First-principles data

MgP2O6 (C2/m) by r2SCAN+D3(BJ) → calculated band gap 5.9 eV
hafnium silicide (Hf2Si) (P6_3/mmc) by LDA → calculated band gap 0.0 eV